Compound & Case & Functional & Surface energy [J/m²] \\
\hline
B1 SrO (001) surface & 12.8 Å film & SevenNet-l3i5 (machine-learned potential) & 0.52 \\
ferroelectric LiNbO$_3$ (11-20) surface & 7.8 Å film & PBE & 1.02 \\